Computed values

Calculations on an ordered monolayer of the thiol C6HF5S (R-SH → RS* + ½ H2, R = pentafluorophenyl) on unmodified silver (111) (3.97 molecules/nm², 2 per cell) with rev-vdW-DF2 (remark: without the metal adatoms that real thiolates bind) yield a mean count of surface attachment bonds of 3 per molecule and an average S(molecule)–Ag(surface) bond distance of 2.62 angstrom.